Q: What does ωB97M-V//ωB97X-D3(BJ) give for the dissociative (e,2e) reaction of gas-phase MoO2Cl leading to neutral MoO2 and the Cl⁺ ion (remark: not checked against measurements)?
A: The minimum energy thermochemically required for the reaction at 0 K is 17.52 eV.

Task: estimate the PBE0-D3(BJ)//ωB97X-D3(BJ) result for the gas-phase dissociative electron attachment e⁻ + SnMeCl2 → SnMeCl⁻ + Cl (remark: not checked against measurements).
Answer: minimum energy thermochemically required for the reaction at 0 K 1.38 eV

Task: estimate the PBE0-D3(BJ)//ωB97X-D3(BJ) result for the gas-phase ion-pair formation e⁻ + Te(NH2)(NEtMe) → Te(NH2)⁻ + NEtMe⁺ (rearranged) + e⁻ (remark: not checked against measurements).
Answer: minimum energy thermochemically required for the reaction at 0 K 5.51 eV

Task: estimate the ωB97M-V//ωB97X-D3(BJ) result for the breakup of a free Si(NC4H8) molecule into atomic silicon and NC4H8⁻ on electron capture (ligand: pyrrolidino) (remark: not checked against measurements).
Answer: minimum energy thermochemically required for the reaction at 0 K 3.38 eV

Q: What does PBE0-D3(BJ)//ωB97X-D3(BJ) give for the gas-phase ion-pair formation e⁻ + Ga(CH2tBu)Cl2 → GaCl2⁻ + CH2tBu⁺ (rearranged) + e⁻ (remark: not checked against measurements)?
A: The minimum energy thermochemically required for the reaction at 0 K is 6.48 eV.

Task: estimate the CCSD(T)//ωB97X-D3(BJ) result for the fragmentation of gaseous Rh(SiH3)(CO) into Rh(CO) and SiH3⁻ upon electron capture (remark: not checked against measurements; some of this molecule's thresholds have a large triples correction).
Answer: minimum energy thermochemically required for the reaction at 0 K 1.61 eV

Q: What does r2SCAN-D4//ωB97X-D3(BJ) give for electron ionization of gaseous V(NH2)4 with neutral loss of V(NH2)3 to leave NH2⁺ and 2 free electrons (remark: not checked against measurements)?
A: The minimum energy thermochemically required for the reaction at 0 K is 14.50 eV.

Q: What does ωB97M-V//ωB97X-D3(BJ) give for the gas-phase ion-pair formation e⁻ + Si(NMe2)(OH) → Si(OH)⁺ + NMe2⁻ + e⁻ (remark: not checked against measurements)?
A: The minimum energy thermochemically required for the reaction at 0 K is 10.00 eV.